DFT results

Compound, Space group, Method, net spin moment [μB per atom]
K3Na3PuI8, R-3m, r2SCAN+U, 0.40
CePd2Ga2, P4/nmm, DFT-r2SCAN, 0.00
Ag2Cr2USe6, C2/m, DFT-r2SCAN, 0.73
Rb3NaMn2O8, P-3m1, r2SCAN+U, 0.14
Na4Ce2Cl9, #165, r2SCAN+U, 0.20
Fe8Co2Ni, #12, DFT-r2SCAN, 2.41
K2UGeTe4, #10, r2SCAN+rVV10, 0.00
Ba2NiAsN, #123, DFT-r2SCAN, 0.03
MnTh2Se5, #15, r2SCAN+rVV10, 0.00
Mg6MnS8, #225, DFT-r2SCAN, 0.00
Ta5Co, #12, DFT-r2SCAN, 0.00
CsPbPdCl6, C2, r2SCAN+rVV10, 0.11